## Si(111) with one H on each top Si atom, etch step (*Si)2Si(OH)2 + H2O(g) + NH3(g) → (*Si)Si(OH)3 + *SiH + NH3(g) (H2O breaking the Si-Si back bond, with NH3 as the proton's relay; once the site has reacted with 1 H2O), 1.15 nm² cell
transition-state theory on RPBE//r2SCAN+rVV10 results
remark: r2SCAN+rVV10 missed its lab check on barriers; a higher saddle may lie on the way
log10 of the rate constant (s⁻¹) from the adsorbed state at 25 °C: -12.2
log10 of the rate constant (s⁻¹) from the adsorbed state at 250 °C: -1.9
log10 of the rate constant (s⁻¹) from the adsorbed state at 600 °C: 3.6

## hydroxylated (101) surface of α-cristobalite SiO$_{2}$ with 4.9 single silanol groups nm⁻², etch step (*NH)3SiF + HF(g) + H2O(g) → (*NH)2SiF2 + *NH2 + H2O(g) (HF breaking the Si-N back bond, with H2O as the proton's relay; NH in place of three of the site's O neighbours), 1.63 nm² cell
transition-state theory on r2SCAN+rVV10 results
remark: this method missed its lab check on barriers; a lower path may exist
log10 of the rate constant (s⁻¹) from the adsorbed state at 25 °C: -9.3
log10 of the rate constant (s⁻¹) from the adsorbed state at 250 °C: -0.5
log10 of the rate constant (s⁻¹) from the adsorbed state at 600 °C: 4.2

## H-covered Si(001)-2×1, with its top two layers of Ge, reaction H* + H* → H2(g) (recombinative desorption) at the two atoms of one dimer (Ge-H and Ge-H), 2.36 nm² cell
transition-state theory on rev-vdW-DF2//r2SCAN+rVV10 results
remark: r2SCAN+rVV10 missed its lab check on barriers; a higher saddle may lie on the way; a lower path may exist; other bonds change too; the surface rearranged as it relaxed
lg(k/s⁻¹) at 400 °C: -0.7
lg(k/s⁻¹) at 600 °C: 2.6
lg(k/s⁻¹) at 800 °C: 4.7
lg(k/s⁻¹) at 1000 °C: 6.2